When CGaMn₃ [No. 221] is calculated with DFT (r2SCAN), the formation energy per atom is -0.16 eV/atom.

When AgIn₅Se₈ [No. 111] is calculated with r2SCAN+rVV10, the band gap pressure coefficient is 26.8 meV/GPa, the calculated bandgap volume deformation potential αV is -0.90 eV, the calculated V(∂Eg^dir/∂V) is -0.13 eV and the hydrostatic bulk modulus is 33.4 GPa.

We ran DFT (r2SCAN) on TaCoB4 [P6/mmm] and found that its nearest-neighbour spacing d(B–B) is 1.77 Å, its minimum Co–B interatomic distance is 2.23 Å and its minimum Ta–B interatomic distance is 2.41 Å.

We ran DFT (r2SCAN) on Hf₄NO [No. 14] and found that its single-crystal elastic constant C44 is 104 GPa, its single-crystal elastic constant C55 is 130 GPa, its single-crystal elastic constant C66 is 130 GPa, its single-crystal elastic constant C15 is 0.4 GPa, its single-crystal elastic constant C25 is -1.0 GPa and its single-crystal elastic constant C35 is -0.6 GPa.

When CuPd₉V₂ [No. 123] is calculated with DFT (r2SCAN), the calculated VBM–CBM gap is 0.00 eV.

When As₄GaLa₂Pd₃ [No. 115] is calculated with DFT (r2SCAN), the bare conduction-electron plasma energy Ep is 3.46 eV, the minimum unscreened ħω_p over polarizations is 2.12 eV, the lowest bulk plasmon energy is 14.42 eV, the fraction of incident sunlight absorbed by an opaque specimen is 45 %, the T_vis of a 10 nm film is 26 % and the energy width ΔE of the hyperbolic window is 0.00 eV.

We ran DFT (r2SCAN) on B₄Cr₂MnMo₃ [No. 38] and found that its number of 2p electrons per boron atom in filled states is 2.5 and its normalized first moment of the occupied B 2p projected density of states about EF is -4.62 eV.

We ran DFT (r2SCAN) on MgMn₂S₄ [No. 10] and found that its effective mass of electrons is 2.10 m_e.

When fcc rhodium monohydride is calculated with DFT (r2SCAN), the single-crystal elastic constant C11 is 340 GPa, the single-crystal elastic constant C12 is 193 GPa and the single-crystal elastic constant C44 is 104 GPa.

When Ag₂CeSe₄Tl₂ [No. 12] is calculated with r2SCAN+rVV10 shifted to the HSE06 gap, the n∞ is 2.99, the electronic dielectric constant is 8.96, the n at 589 nm is 3.79, the birefringence in the long-wavelength limit is 0.155, the refractive-index anisotropy at 589 nm is 0.468 and the optical absorption edge at 1 μm⁻¹ (direct transitions only) is 1.65 eV.

When Cl₆TlU [No. 12] is calculated with hybrid DFT (HSE06), the maximum magnitude of the atomic-sphere moment μ(U) is 1.06 μB.

We ran DFT (r2SCAN) on Au₂BaGa₂Mg₂ [No. 166] and found that its product of resistivity and electron mean free path along the least favourable axis is 40.3 ×10⁻¹⁶ Ω m².